Calculated properties

- C4H3N3O4 [P21/c]: r2SCAN+rVV10 CBM effective mass 9.90 mₑ
- Li$_3$CeNp$_2$S$_6$ [C2/m]: r2SCAN CBM effective mass 0.43 mₑ